SrAs2O6 (space group P-31m); PBEsol; bulk elastic modulus: 120 GPa